HSE06 (partly with r2SCAN force constants) + T-matrix and Boltzmann transport gives S on O's site in beta-Ga2O3 (C2/m) (threefold (two octahedral Ga neighbors) O site, neutral, 1e20 defects/cm³) (remark: the same calculation in r2SCAN missed its lab check; the longest shear waves are probably too slow) an average rate of phonon scattering by defects at 1 THz of 0.081 ns⁻¹.
r2SCAN on HSE06 geometries gives Mn on Hf's site in monoclinic HfO2 (P21/c) (charge 0, spin 3/2, about C1 symmetry, nucleus: O with 1 Mn at 2.03 Å and 3 Hf at 2.16 to 2.27 Å, 2.03 Å from the atom with the most spin) an eQV_zz/h at the ¹⁷O nucleus of -3.52 MHz and a ∫(ρ↑ − ρ↓) dV over the atom's Voronoi cell of -0.011 electrons.
PBE0-D3(BJ)//ωB97X-D3(BJ) gives an intermediate of the gas-phase ligand exchange Rh(cod)Cp + Al(CH3)3 → Rh(CH3)(cod) + Al(CH3)2Cp (singlet, with both the old and the new bonds; cod: 1,5-cyclooctadiene) (remark: not checked against measurements) an enthalpy relative to the separated reactants at 298 K of 12.4 kJ mol⁻¹.
transition-state theory on HSE06-D3(BJ)//r2SCAN+rVV10 gives bis(cyclopentadienyl)cobalt adsorbed on amorphous Si3N4 with 4.3×10¹⁴ cm⁻² NH2 and 4.3×10¹⁴ cm⁻² NH (at a gas pressure of 10 Pa, in a 1.16 nm² simulation cell) (remark: not checked against measurements; one patch of a glass that a learned potential made; the slab has a lower form) a log10(θ) at adsorption-desorption equilibrium for the intact molecule, 250 °C, reactions ignored of -6.1.
HSE06 ΔSCF on r2SCAN geometries predicts that an O atom (neighbours Ga at 1.84 Å (which has 4 O), In at 2.10 Å (4 O), In at 2.14 Å (4 O); 3.48 Å from the defect) at an O vacancy (charge 0; the missing O was bonded to 3 In and 1 Zn; nearest metals In at 1.7 Å, Zn at 2.0 Å, In at 2.5 Å, In at 2.9 Å and In at 2.9 Å) in a-InGaZnO4 (low density, 5.53 g/cc) (remark: not checked against measurements; a learned potential made the glass) has an O 1s core-level binding energy shift relative to the O average in the defect-free film of 0.39 eV.
PBEsol predicts that the band of the antisymmetric stretch of H bonded to two Si (one mode per cell) at the reacting site after the step SiH3* → SiH* + H2(g) (at two bonded surface atoms (Ge-SiH3 and Ge-H)) on Si(110) covered with hydrogen except at the reacting site (1.3 nm² surface cell) (remark: the product may have lower forms) has a wave number (harmonic) of 1594 cm-1.
r2SCAN predicts that Mg-substituted GaAs (F-43m, 3.7% Mg occupancy on the Ga site, 8.1×10²⁰ cm⁻³) (periodic charge-neutral doping, pristine r2SCAN lattice constants, SOC not included) (remark: not checked against measurements) has a penetration of the Fermi level into the valence band of the impurity-free host with as many holes in a uniform negative background of 0.251 eV.
harmonic transition-state theory on RPBE//rev-vdW-DF2 gives the reaction cyclo[C(CHC)CHCHCHCH]* → CHCHCHC(CH)CHC* on Ru(0001) precovered with 2.0 CN per nm² (supercell area of 1.02 nm²) a base-10 logarithm of the forward reaction rate constant in s⁻¹ at 200 °C of 1.9, a base-10 logarithm of the forward reaction rate constant in s⁻¹ at 300 °C of 3.8, a base-10 logarithm of the forward reaction rate constant in s⁻¹ at 400 °C of 5.2 and a log10 of the reverse rate constant in s⁻¹ at 300 °C of 8.5.
CCSD(T)//ωB97X-D3(BJ) predicts that the InH(OH)⁺ + H + 2e⁻ channel in electron ionization of gaseous InH2(OH) (remark: not checked against measurements) has a thermodynamic threshold (T = 0 K) of 10.06 eV.
r2SCAN gives an O atom (neighbours Zn at 2.03 Å (which has 4 O), Ga at 2.14 Å (4 O), In at 2.20 Å (4 O), In at 2.26 Å (6 O); 2.7 Å from the defect) at an O vacancy (charge +1; the missing O was bonded to 2 In and 1 Ga; nearest metals Ga at 1.8 Å, In at 2.0 Å, In at 2.9 Å, In at 3.3 Å and Zn at 3.3 Å) in amorphous phase of In-Ga-Zn-O with 3:1:1 cation stoichiometry (remark: a learned potential made the glass; this form is never the stable one in HSE06) a s-channel spin population in the atom's projector augmented-wave sphere of 0.018 electrons and a p-orbital spin population in the atom's PAW sphere of 0.103 electrons.
PBE0-D3(BJ) gives gaseous V(NtBu)Me3 a permanent electric dipole moment of 0.79 D, a HOMO energy, E_HOMO of -7.25 eV, a calculated HOMO–LUMO gap of 5.87 eV, a zero-point correction of 605.0 kJ mol⁻¹, a standard molar entropy at 298 K of 511 J/(mol K) and a calculated harmonic wavenumber of the strongest IR absorption band of 1349 cm-1.
ωB97M-V//ωB97X-D3(BJ) predicts that the reaction of MoCl5 with SiHCl3 to form Mo(SiCl3)Cl4 and HCl in the gas phase has an Eckart tunnelling factor κ at 100 °C for the highest TS of 1.3, an Eckart tunnelling factor κ at 200 °C for the highest TS of 1.2, an Eckart tunnelling factor κ at 300 °C for the highest TS of 1.1 and an Eckart tunnelling factor κ at 400 °C for the highest TS of 1.1.